Task: estimate the r²SCAN+rVV10 result for the (110) pyrochlore bismuth pyrostannate surface (remark: the crystal distorts in a learned potential).
Answer: electron affinity Eea calculated with a semilocal XC functional 3.42 eV and semilocal IP 6.52 eV

Task: estimate the r2SCAN result for a Feᵢ center in Ti3P-type Nb₃Si [P4₂/n, No. 86].
Answer: binding energy Eb of one inserted Fe atom -2.38 eV, lattice volume expansion due to a single iron interstitial 12.1 Å^3 and total magnetic moment of the cell with one extra Fe atom relative to the pristine cell 0.94 Bohr magnetons